DFT results

r2SCAN+rVV10 gives LiMnSb [P4/nmm, tetragonal] a mass per unit volume of 5.24 g/cc, a formation energy ΔE_cp relative to the most competing phases of 119 meV atom⁻¹, a cohesive energy of 3.01 eV per atom and an electronic DOS g(E_F) of 0.18 per eV per atom.
r2SCAN meta-GGA predicts that CaFe₂Ni₃ [P6/mmm, hexagonal] has a mass per unit volume of 6.41 g/cc, a formation energy ΔE_cp relative to the most competing phases of 28 meV atom⁻¹, a cohesive energy of 4.30 eV per atom and an electronic DOS g(E_F) of 0.36 per eV per atom.
PBEsol+U+V predicts that Ca4CoO5 [R-3m] (element: Co) has an average linear-response Hubbard U of 6.90 eV, a mean linear-response V (metal–ligand) of 0.65 eV and a PBEsol+U+V d-orbital weight at the VBM of 9 %.
r2SCAN+rVV10 gives LiF·H₂O [P2, monoclinic] a net magnetization of 0.00 Bohr magnetons per atom.
HSEsol predicts that K₂SrBr₄ [I4̄2d, tetragonal] has a cell volume per atom of 31.1 Å^3/atom.
r2SCAN meta-GGA gives Tl₂HgF₄ [P4/mmm, tetragonal] a mass per unit volume of 9.02 g/cc and a cohesive energy of 2.89 eV per atom.
r2SCAN meta-GGA gives CoS [P4₂/mnm, tetragonal] a computed energy gap of 0.31 eV.
HSE06 hybrid DFT predicts that CaCuN [I4/mmm, tetragonal] has a computed energy gap of 0.63 eV.